First-principles data

crystal	symmetry	case	method	neutral vacancy formation energy E$_{f}$ for the highest-electronegativity element [eV]	vacancy-induced Δμ$_{tot}$ [μB]
BaZnO2	P3121	neutral O vacancy	r²SCAN	4.67	0.00